DFT results

Crystal  Symmetry  System  Functional  Remark  Result
Sr2GeO4  Fddd  Sr vacancy  r2SCAN with HSE06 band edges  -  unpaired electrons (charge 0) 0.00; unpaired electrons (charge -1) 1; unpaired electrons (charge -2) 0.00
Nb2MoO8  P1  Nb_Mo  r2SCAN with HSE06 band edges  -  unpaired electrons (charge +2) 1; unpaired electrons (charge +1) 0.00; unpaired electrons (charge -1) 0.00
BaSr2O3  Immm  N_O, 4j, frac. coords. 0.5 0 0.18  r2SCAN with HSE06 band edges  -  unpaired electrons (charge +1) 2; unpaired electrons (charge 0) 1; unpaired electrons (charge -1) 0.00
ordered Hf0.75Ti0.25O2  I-42m  O_i  r2SCAN with HSE06 band edges  -  unpaired electrons (charge +3) 1; unpaired electrons (charge +2) 0.00; unpaired electrons (charge 0) 0.00; unpaired electrons (charge -2) 0.00
AlN  -  Mo_i  r2SCAN with HSE06 band edges  further charges may be stable  unpaired electrons (charge +4) 0.00; unpaired electrons (charge +3) 3; unpaired electrons (charge +2) 2; unpaired electrons (charge +1) 1; unpaired electrons (charge 0) 0.00
ordered BeTe0.6Se0.4  I-4m2  Co_Be, 4e (0, 0, 0.2)  r2SCAN with HSE06 band edges  further charges may be stable  unpaired electrons (charge 0) 3; unpaired electrons (charge -1) 2
beta-Si3N4  -  Bi_Si  r2SCAN with HSE06 band edges  -  unpaired electrons (charge +1) 0.00; unpaired electrons (charge 0) 1; unpaired electrons (charge -1) 0.00; unpaired electrons (charge -2) 1; unpaired electrons (charge -3) 0.00
Mg2C3  Pnnm  N on C's site, site 4g at 0.21 0.88 0  r2SCAN with HSE06 band edges  further charges may be stable  unpaired electrons (charge +1) 0.00; unpaired electrons (charge 0) 1
δ′-SrSiO3  -  F_O, 4e (0.4, 0.63, 0.55)  r2SCAN with HSE06 band edges  -  unpaired electrons (charge +1) 0.00; unpaired electrons (charge 0) 1; unpaired electrons (charge -1) 0.00
Ca3SbBO3  P63/mmc  La on Ca's site, site 2b at 0 0 0.25  r2SCAN with HSE06 band edges  further charges may be stable  unpaired electrons (charge +1) 0.00; unpaired electrons (charge 0) 1
Mg2CdZnSe4  I-42m  Zn vacancy  r2SCAN+rVV10 with HSE06 band edges  further charges may be stable  unpaired electrons (charge +2) 0.00; unpaired electrons (charge -1) 1; unpaired electrons (charge -2) 0.00
CaAl4S7  Pmn2_1  Mg_Al, site 4b, x/a = 0.25, y/b = 0.84, z/c = 0.73  r2SCAN with HSE06 band edges  -  unpaired electrons (charge +1) 0.00; unpaired electrons (charge 0) 1; unpaired electrons (charge -1) 0.00